r2SCAN+rVV10 predicts that an unsupported 6-cation-layer slab model of the rutile (P42/mnm) GeO2 (101) surface (2×1 surface unit cell, area 46 Å², H2O adsorbed on both sides, 6 on each) (remark: not checked against measurements) has a surface excess stress parallel to the cell edge of length 8.81 Å (positive values indicate tension) of -1.95 N/m, a surface stress τ transverse to the 8.81 Å unit-cell edge (τ > 0 tensile) of -2.02 N/m and an absolute off-diagonal component of the surface stress tensor, with one axis along the 8.81 Å cell edge of 0.05 N/m.